First-principles data

ilmenite-type LiAsO₃ by r²SCAN => Bader charge of O -1.26 e
LiSmO2 (space group P21/c) by r²SCAN => Bader charge of O -1.50 e
LiGeBO4 (space group I-4) by r²SCAN => Bader charge of O -1.46 e
Li₄Pd₃O₈ (space group R3̄m, rhombohedral) by r²SCAN => Bader charge of O -1.00 e
Li9MoTc7O32 (space group Cm) by r²SCAN => Bader charge of O -0.91 e
LiTcO₄ (space group P2/c, monoclinic) by r²SCAN => Bader charge of O -0.90 e